Relaxed structures from a DFT study of interstitial O near the interface of orthorhombic Hf0.5Zr0.5O2(100) on amorphous Al2O3

They can include metastable forms and reference structures, such as a clean host or a free molecule. Learned potentials proposed many of the starting structures, and made any amorphous part.

A periodic cell (Al108Hf50O363Zr50, charge -2), relaxed in HSE06:
571
Lattice="11.3553 11.343 0 -11.2586 11.343 0 0 0 24.4208" pbc="T T T"
O -4.141 15.303 0.019
O -7.692 8.174 0.125
O 3.621 8.175 0.111
O -3.764 8.668 0.104
O 7.537 8.666 0.098
O -6.823 10.777 0.098
O 4.486 10.776 0.088
O -5.06 12.943 0.074
O 6.255 12.946 0.1
O 7.163 15.313 0.054
O 1.392 3.397 0.164
O -2.676 6.106 0.177
O 1.432 14.735 0.169
O -6.555 15.836 0.212
O 4.752 15.838 0.233
O -2.627 17.439 0.171
O -1.228 10.068 0.392
O 10.076 10.066 0.399
O -0.169 6.462 0.511
O -9.497 10.993 0.514
O 1.818 10.99 0.509
O -2.256 13.524 0.508
O 9.028 13.533 0.492
O -0.119 17.801 0.514
Zr -4.895 11.121 0.948
Zr 4.147 6.383 1.045
Zr 6.407 11.12 0.954
Zr -9.348 12.987 1.134
Zr 1.963 12.982 1.134
Zr -2.393 15.579 1.149
Zr 4.195 17.729 1.064
Zr -2.439 4.252 1.158
Zr -0.203 8.312 1.236
Zr -0.154 19.649 1.24
Hf 1.077 5.068 1.412
Hf -5.718 14.389 1.449
Hf 1.126 16.408 1.423
Hf -3.751 7.215 1.512
Hf -8.059 9.737 1.469
Hf 3.251 9.733 1.461
Hf 5.588 14.392 1.472
Hf -3.699 18.552 1.5
Hf -1.382 11.955 1.553
Hf 9.915 11.963 1.557
O -7.481 13.173 1.792
O 3.828 13.177 1.796
O -3.15 10.963 1.957
O 8.152 10.965 1.955
O -0.657 4.058 2.076
O 1.541 8.617 2.07
O -0.609 15.404 2.078
O 1.587 19.962 2.076
O -5.379 6.187 2.24
O 5.93 6.183 2.219
O -1.858 7.928 2.419
O -1.811 19.268 2.416
O 0.415 1.147 2.486
O 2.796 5.651 2.508
O -6.219 10.223 2.467
O 5.089 10.225 2.457
O 0.471 12.486 2.485
O -3.952 14.757 2.536
O 2.846 16.994 2.525
O 7.355 14.765 2.566
O -7.451 8.011 2.741
O 3.859 8.009 2.73
O -5.204 12.567 2.685
O 6.1 12.571 2.711
O 1.624 3.406 2.776
O -2.941 5.676 2.803
O 1.675 14.753 2.789
O -2.894 17.012 2.795
O -0.749 10.292 2.879
O -0.714 21.647 2.885
O 0.38 6.429 3.087
O -4.207 8.553 3.103
O 7.101 8.556 3.085
O -8.658 10.957 3.116
O 2.652 10.956 3.109
O 0.43 17.775 3.086
O -1.852 13.124 3.204
O 9.444 13.13 3.207
O -6.379 15.303 3.187
O 4.929 15.304 3.216
Zr -2.507 9.653 3.717
Zr 8.79 9.656 3.715
Zr -6.906 11.983 3.726
Zr 4.396 11.981 3.734
Zr -0.155 2.897 3.783
Zr 2.118 7.434 3.788
Zr -0.105 14.236 3.782
Zr 2.162 18.782 3.798
Zr -4.715 5.137 3.873
Zr -4.671 16.476 3.857
Hf 3.076 4.091 4.104
Hf -1.417 6.372 4.086
Hf -5.976 8.655 4.101
Hf 5.335 8.655 4.086
Hf -10.502 10.9 4.113
Hf 0.81 10.896 4.109
Hf -3.69 13.182 4.063
Hf 7.611 13.194 4.088
Hf 3.124 15.434 4.124
Hf -1.371 17.712 4.078
O -3.563 11.119 4.626
O 7.742 11.13 4.626
O -8.063 13.375 4.619
O 3.246 13.373 4.626
O -1.288 4.345 4.667
O -5.85 6.623 4.709
O 5.467 6.629 4.689
O 0.971 8.865 4.657
O -1.225 15.687 4.662
O 1.006 20.211 4.654
O 0.155 1.29 5.121
O 2.421 5.833 5.107
O -2.081 8.107 5.089
O -6.607 10.398 5.122
O 4.702 10.395 5.106
O 0.213 12.629 5.119
O -4.303 14.875 5.148
O 2.468 17.178 5.123
O -2.03 19.449 5.08
O 6.99 14.886 5.189
O -5.44 12.637 5.34
O 1.324 3.555 5.396
O -3.2 5.835 5.388
O -7.74 8.13 5.391
O 3.576 8.124 5.382
O 5.867 12.645 5.381
O 1.378 14.893 5.414
O -3.149 17.173 5.375
O -0.904 10.369 5.452
O -0.864 21.715 5.459
O -0.164 6.583 5.807
O -4.67 8.865 5.803
O 6.652 8.874 5.778
O -9.201 11.1 5.829
O 2.115 11.097 5.825
O -2.399 13.373 5.809
O 8.899 13.382 5.827
O -6.883 15.661 5.79
O 4.405 15.652 5.84
O -0.119 17.923 5.803
Zr -2.558 4.09 6.426
Zr 4.242 6.363 6.406
Zr -0.283 8.633 6.423
Zr -4.792 10.911 6.396
Zr 6.513 10.903 6.398
Zr -9.3 13.138 6.412
Zr 2.005 13.13 6.415
Zr -2.501 15.426 6.411
Zr 4.279 17.717 6.421
Zr -0.25 19.977 6.421
Hf 0.97 5.149 6.73
Hf -3.539 7.428 6.73
Hf -1.279 11.96 6.736
Hf 10.023 11.958 6.743
Hf -5.752 14.221 6.714
Hf 1.012 16.49 6.733
Hf -3.489 18.771 6.713
Hf -8.042 9.711 6.766
Hf 3.264 9.693 6.752
Hf 5.543 14.224 6.76
O 6.091 6.283 7.236
O -0.731 4.012 7.307
O -5.227 6.272 7.262
O 1.545 8.599 7.315
O -2.985 10.819 7.308
O 8.309 10.834 7.318
O -7.464 13.082 7.289
O 3.835 13.075 7.304
O -0.673 15.336 7.305
O 1.583 19.949 7.303
O 0.456 1.112 7.723
O 2.739 5.677 7.683
O 0.514 12.454 7.721
O -3.99 14.76 7.71
O 2.784 17.017 7.705
O -1.77 7.951 7.761
O -6.24 10.215 7.811
O 5.052 10.217 7.779
O 7.312 14.771 7.771
O -1.733 19.299 7.756
O 1.601 3.389 8.019
O -2.861 5.681 8
O -7.406 7.966 8.013
O 3.916 7.955 8.009
O -0.657 10.205 8.047
O -5.091 12.499 7.989
O 6.195 12.51 8.047
O -2.794 17.017 7.984
O 1.658 14.739 8.063
O -0.63 21.552 8.057
O 7.163 8.52 8.433
O -6.336 15.356 8.394
O 0.44 17.658 8.44
O 0.396 6.29 8.464
O -4.13 8.52 8.462
O -8.61 10.804 8.502
O 2.702 10.817 8.493
O -1.844 13.115 8.475
O 9.455 13.139 8.48
O 4.954 15.339 8.493
Zr -0.182 2.874 9.048
Zr -4.677 5.17 9.03
Zr 2.163 7.362 9.048
Zr -4.609 16.493 8.995
Zr 2.177 18.733 9.015
Zr -2.453 9.717 9.098
Zr 8.816 9.709 9.114
Zr -6.826 11.945 9.073
Zr 4.453 11.912 9.055
Zr -0.15 14.194 9.059
Hf 3.147 3.97 9.335
Hf -10.474 10.813 9.299
Hf 0.846 10.793 9.31
Hf -1.41 6.393 9.366
Hf 5.39 8.538 9.444
Hf -5.91 8.595 9.432
Hf -3.669 13.185 9.435
Hf 7.666 13.214 9.434
Hf 3.153 15.339 9.38
Hf -1.361 17.736 9.363
O 5.419 6.51 9.842
O -5.918 6.551 9.839
O 0.948 8.789 9.931
O -8.119 13.263 9.887
O 3.267 13.305 9.938
O 0.999 20.156 9.927
O -1.236 4.365 10.008
O -3.547 11.167 9.993
O 7.742 11.212 9.976
O -1.123 15.727 10.014
O 2.507 5.697 10.217
O 2.511 17.08 10.235
O 0.183 1.193 10.278
O 0.282 12.527 10.286
O -4.107 14.968 10.267
O -2.007 8.124 10.416
O 7.063 14.945 10.375
O -1.924 19.462 10.406
O -6.584 10.347 10.529
O 4.772 10.322 10.499
O -3.236 5.895 10.558
O -0.972 10.426 10.647
O -5.486 12.68 10.639
O -3.159 17.248 10.553
O 1.29 3.484 10.692
O 3.551 8.048 10.669
O -7.776 8.068 10.679
O 10.313 10.436 10.652
O 5.792 12.694 10.722
O 1.388 14.813 10.733
O -4.538 8.931 11.02
O 6.878 8.955 10.95
O -6.861 15.428 10.999
O -0.214 6.602 11.187
O -9.216 10.923 11.212
O 2.135 10.909 11.184
O -2.327 13.373 11.16
O 8.933 13.381 11.187
O 4.419 15.591 11.23
O -0.109 17.964 11.174
Zr -9.406 12.915 11.501
Zr 1.948 12.878 11.532
Zr 4.147 17.627 11.643
Zr -2.668 4.18 11.678
Zr 4.14 6.124 11.685
Zr -0.235 8.752 11.665
Zr 6.517 10.877 11.709
Zr -4.835 10.957 11.701
Zr -2.632 15.503 11.653
Zr -0.196 20.105 11.652
Hf 0.773 5.036 11.904
Hf 0.842 16.389 11.882
Hf -3.446 7.445 11.962
Hf -3.392 18.775 11.969
Hf -7.935 9.55 12.133
Hf 3.419 9.502 12.131
Hf -1.25 11.954 12.183
Hf 10.048 11.958 12.186
Hf 5.407 14.095 12.22
O 5.911 6.984 12.311
O -5.41 6.846 12.35
Hf -6.134 14.372 12.616
O -0.872 4.107 12.703
O 2.249 6.056 12.659
O -2.889 10.735 12.723
O 8.433 10.684 12.72
O -0.798 15.464 12.667
O 2.398 17.264 12.73
O 1.504 8.58 12.799
O 3.486 13.335 12.754
O -7.982 13.42 12.81
O 1.543 19.873 12.808
O 0.361 1.654 12.89
O 0.457 12.983 12.921
O -4.127 14.721 12.971
O 7.169 14.76 12.991
O -2.986 5.739 13.115
O -1.653 8.12 13.126
O -0.201 10.362 13.127
O -2.932 17.059 13.104
O -1.578 19.423 13.114
O -0.157 21.691 13.132
O 4.581 4.904 13.227
O -6.138 9.819 13.207
O 5.211 9.888 13.17
O -5.23 12.306 13.226
O 6.201 12.307 13.212
O -7.498 7.701 13.44
O 3.816 7.773 13.504
O -3.94 8.287 13.824
O 1.363 3.924 13.91
Al -5.688 7.815 13.897
O 7.4 8.254 13.854
O -8.474 10.438 13.93
O 2.872 10.467 13.899
O -1.797 13.295 13.917
Al -0.272 14.316 13.943
O 1.427 15.208 13.92
O -1.865 1.952 13.952
Al -0.304 2.95 14.006
Al 5.646 7.709 13.955
Al 2.153 18.495 14.048
Al 2.12 7.178 14.055
Al -2.667 9.543 14.074
Al 8.672 9.504 14.085
O 4.469 15.151 14.141
Al 1.209 9.93 14.184
Al 2.953 14.242 14.186
Al 1.218 21.226 14.221
Al 2.744 2.772 14.356
Al -3.31 14.044 14.356
Al 7.981 14.065 14.375
O 0.274 6.409 14.489
O 0.358 17.701 14.46
Al -1.165 7.382 14.739
Al -1.099 18.665 14.712
Al -3.625 5.728 14.757
O -5.374 6.088 14.805
Al -4.909 11.699 14.837
Al 6.449 11.678 14.831
O -6.87 14.543 14.78
Al -3.551 17.061 14.755
O 5.996 6.087 14.897
Al 4.497 5.003 15.044
Al -7.117 9.949 15.021
Al 4.229 9.94 14.978
Al 4.527 16.52 15.206
O 2.744 5.782 15.331
O 1.561 8.443 15.293
O -3.578 10.557 15.27
O 7.776 10.556 15.262
O 1.64 19.732 15.306
O -3.213 4.132 15.448
Al 0.938 5 15.395
O -1.313 9.079 15.408
O -3.142 15.457 15.414
Al 1.018 16.301 15.402
O 2.805 17.148 15.366
O -1.25 20.342 15.397
O 1.755 2.023 15.472
O -6.055 8.525 15.502
O 5.307 8.55 15.497
O -4.222 13.136 15.502
O 7.043 13.158 15.506
O -0.522 3.898 15.613
O 0.773 10.984 15.637
O 2.421 13.436 15.555
O -0.437 15.2 15.593
O -2.418 6.628 15.743
O -10.599 10.858 15.689
O -6.281 11.333 15.818
O 5.067 11.324 15.799
O -2.311 17.902 15.753
O 3.25 9.934 16.511
Al 1.724 12.236 16.502
O -8.092 9.935 16.555
Al -0.299 9.97 16.575
Al -9.771 12.148 16.579
Al -0.313 21.212 16.629
Al -1.936 3.956 16.696
Al -1.875 15.336 16.653
O 4.463 4.936 16.898
Al 2.201 8.658 16.938
Al 6.116 8.123 17.002
Al -5.193 8.159 17.003
Al -3.105 10.314 16.951
Al 8.163 10.287 16.956
O 4.495 16.239 16.96
Al 2.243 19.972 16.963
O 1.164 5.259 17.212
Al -3.929 13.344 17.195
Al 7.363 13.338 17.196
O 1.207 16.571 17.229
O -2.246 2.301 17.347
O -3.461 8.642 17.342
O 7.85 8.609 17.325
O -2.175 13.68 17.28
Al 2.939 5.686 17.373
O -4.67 6.47 17.448
O -1.496 10.915 17.439
O 9.761 10.83 17.461
Al -7.002 11.024 17.494
Al 4.349 10.989 17.479
Al 2.963 16.999 17.476
O -4.598 17.803 17.489
Al -2.756 6.885 17.663
O 7.317 11.638 17.747
O 0.531 12.734 17.743
Al -2.708 18.208 17.681
O 3.084 7.4 17.752
O 0.706 9.182 17.807
O -3.949 11.65 17.771
O -8.51 12.027 17.829
O 3.122 18.716 17.79
O 0.75 20.478 17.846
O 0.368 1.257 17.868
O -5.978 9.425 17.931
O 5.36 9.422 17.931
O 2.838 11.96 17.86
O -4.81 14.568 17.931
O 6.478 14.563 17.925
Al -5.351 16.205 17.887
Al 5.984 16.207 17.922
O -2.335 5.081 18
O -2.253 16.411 17.999
Al -1.135 12.556 18.174
O -0.984 7.155 18.264
Al 10.047 12.446 18.342
O -0.938 18.483 18.29
Al 0.231 5.869 18.588
Al 0.251 17.177 18.605
O 5.094 11.64 19.015
O -6.22 11.65 18.996
Al -9.64 12.424 19.207
Al 1.682 12.411 19.169
O 3.099 5.354 19.255
Al 0.036 8.347 19.303
O 3.146 16.671 19.302
Al 0.086 19.653 19.339
O 1.216 7.021 19.483
Al -4.388 11.441 19.471
Al 6.916 11.466 19.453
O 1.252 18.312 19.514
Al -6.333 9.213 19.609
Al 5.002 9.231 19.615
O 1.663 2.845 19.748
O -3.334 6.814 19.735
Al 3.059 7.237 19.714
O -5.423 16.289 19.665
O 5.887 16.288 19.688
O -3.269 18.14 19.74
O -1.123 2.159 19.827
O -0.451 4.76 19.775
O -8.106 9.189 19.848
O 3.222 9.206 19.835
O -1.089 13.412 19.769
O 1.708 14.166 19.756
O -0.415 16.047 19.782
Al 3.093 18.572 19.765
O -6.33 7.477 19.879
O 4.993 7.491 19.863
O 8.888 11.556 19.92
Al -2.267 5.154 19.952
O 0.513 11.176 19.976
Al -2.224 16.467 19.962
O -1.48 8.903 20.145
O -10.773 11.176 20.067
O -2.542 11.486 20.09
Al 3.044 3.899 20.212
Al 3.082 15.212 20.25
O -1.432 20.24 20.162
O -3.207 3.73 20.331
Al 6.304 6.46 20.326
O -6.831 14.179 20.313
O 4.485 14.167 20.338
O -3.147 15.026 20.312
Al 0.084 3.231 20.426
Al -5.006 6.463 20.352
O -4.933 10.017 20.364
O 6.426 10.037 20.364
Al -6.821 12.427 20.447
Al 4.458 12.414 20.45
O -4.486 12.968 20.369
O 6.877 12.972 20.372
Al 0.106 14.507 20.41
Al -5.002 14.723 20.429
O -8.494 11.873 20.506
O 2.787 11.878 20.515
Al 6.31 14.724 20.475
Al -2.69 13.293 20.642
Al 2.048 10.227 20.747
Al -1.079 10.593 20.67
Al 10.25 10.576 20.685
Al 8.646 13.364 20.652
Al -9.259 10.229 20.768
O 0.817 8.94 20.981
O 0.869 20.259 20.995
Al -2.405 7.7 21.149
Al -2.354 19.024 21.161
O -1.987 5.997 21.572
O -1.934 17.318 21.576
O 3.039 7.171 21.805
O 3.085 18.504 21.822
O 2.505 4.302 21.919
O 2.541 15.625 21.941
O -3.571 8.716 22.037
O 7.744 8.711 22.038
O -6.268 11.644 21.974
O 5.03 11.642 21.966
O 0.213 2.779 22.136
O -4.892 6.26 22.09
Al -4.998 10.294 22.115
Al 6.305 10.307 22.118
O 0.236 14.081 22.122
O -4.839 17.609 22.068
O -5.06 14.881 22.255
O 6.27 14.866 22.292
O 0.465 6.357 22.447
Al 0.265 8.113 22.415
O -8.522 10.087 22.429
O 2.78 10.088 22.418
O -1.02 10.561 22.423
O 10.252 10.56 22.432
O -2.551 13.407 22.414
O 8.777 13.41 22.417
Al 0.316 19.438 22.431
O 0.516 17.684 22.459
Al 2.127 5.907 22.638
O -6.012 8.889 22.574
O 5.294 8.894 22.552
Al 2.175 17.234 22.657
Al -7.713 8.543 22.816
Al 3.592 8.546 22.8
Al 1.795 2.989 22.914
O -1.447 7.986 22.902
Al 1.81 14.312 22.918
O -1.397 19.315 22.906
Al -4.712 7.782 23.122
Al 6.591 7.782 23.106
Al -7.626 11.48 23.115
Al 3.671 11.476 23.113
Al -1.25 6.003 23.299
Al -4.02 13.854 23.348
Al -1.2 17.329 23.302
Al -1.124 2.476 23.43
Al -2.467 9.578 23.414
Al 8.835 9.572 23.418
O -3.893 10.859 23.403
O 7.411 10.864 23.402
O -8.533 12.946 23.387
O 2.765 12.941 23.385
Al -1.097 13.801 23.433
Al 7.335 13.85 23.404
Al -5.207 16.335 23.391
Al 6.101 16.33 23.416
O -1.274 4.229 23.787
O 0.807 8.934 23.84
Al 0.238 10.67 23.826
O -1.22 15.558 23.783
O 0.85 20.281 23.843
Al 0.276 22.015 23.836
O -0.179 1.09 24.234
O -0.122 12.428 24.231
O -5.385 6.687 24.344
O 5.92 6.684 24.323
O 2.426 5.827 24.366
O 2.477 17.167 24.382
